MnFe2Co3 [P4/mmm, no. 123] (+1.2% biaxial strain in the (110) plane) was studied in r2SCAN+rVV10, where its V/N equals 11.6 Å3/atom.